In in Cmce, #64 by r2SCAN -> DOS within ~0.4 eV of EF 0.262 states/eV per atom, highest zone-center phonon frequency of the computed cell 161.7 cm-1
SnPtInLi in F-43m, #216 by PBEsol -> single-crystal elastic constant C44 36.19 GPa, Poisson's ratio (Voigt–Reuss–Hill average) 0.394, longitudinal wave speed cL in a polycrystal 3.525 km s⁻¹, vt (polycrystal) 1.476 km s⁻¹, Debye temperature (elastic) 190.3 K
InBNSb in R3m, #160 by PET-MAD-S 1.6 (machine-learned potential) -> bulk modulus K 88 GPa
Zn2CdS3 in P3m1, #156 by PBE -> density 4.270 g/cm3, mean nearest-neighbour distance 2.384 Å, length of lattice vector a 3.949 Å, lattice parameter c 9.771 Å, average of the 4 shortest interatomic distances from the S site 2.429 Å